First-principles data

r2SCAN gives thorium(IV) tungstate (ThW2O8) [C2/c, monoclinic] a mass density of 7.14 g/cm^3, an E_compound − E_competing phases of 20 meV atom⁻¹ and an atomisation energy per atom of 6.86 eV atom⁻¹. r2SCAN predicts that the (201) surface of brannerite-type zinc metavanadate has an ionization potential of 8.52 eV. HSE06 with spin-orbit coupling where it matters, over all directions predicts that Tl2CdGeTe4 [I-42m, tetragonal] has an average electron effective mass of 0.52 m0. HSE06 gives PaTaO5 [C2/c, monoclinic] a calculated bandgap of 4.43 eV. r²SCANh predicts that CuZn2AlTe4 [I-42m, tetragonal] has a calculated bandgap of 2.25 eV. r2SCAN gives Ti2AlN MAX phase a λ⟨ω²⟩ (r2SCAN) of 498 meV² and an Allen-Dynes logarithmic average frequency ωln calculated with the r2SCAN functional of 36.0 meV. DD-r²SCANH predicts that MgO [F-43m] has a calculated bandgap of 7.31 eV. Experiment gives MgO (Fm-3m) a band gap of 7.6 eV. r2SCAN predicts that the (111) surface of TlMoO2(PO4) [Fddd, orthorhombic] has an ionization potential of 7.67 eV.